amorphous indium gallium zinc oxide with an atomic ratio of In:Ga:Zn = 10:1:1, O atom (bonded to 4 In; 2.58 Å from the defect) at interstitial H (charge +1; as a hydroxyl; nearest metals In at 2.7 Å, In at 2.7 Å, In at 2.7 Å, In at 3.2 Å and In at 3.2 Å)
functional: LAK on r2SCAN geometries
remark: such values missed their lab check; a learned potential made the glass; the structure isn't a minimum in HSE06
oxygen-17 quadrupolar coupling C_Q: 2.16 MHz

amorphous Ga-Zn-O with Ga:Zn = 1:1, O atom (bonded to 3 Ga; 3.82 Å from the defect) at interstitial H (charge +1; as a hydroxyl; nearest metals Zn at 2.2 Å, Ga at 2.3 Å, Zn at 2.4 Å, Zn at 2.6 Å and Ga at 2.6 Å)
functional: LAK on r2SCAN geometries
remark: such values missed their lab check; a learned potential made the glass
oxygen-17 quadrupolar coupling C_Q: 5.56 MHz